Simulation summary

## HfZr2N4 [Pnma]
r2SCAN results
shear modulus: 102 GPa
Young modulus: 262 GPa

## Mg2ZnP2 [P3m1]
r2SCAN results
shear modulus: 34 GPa
Young modulus: 89 GPa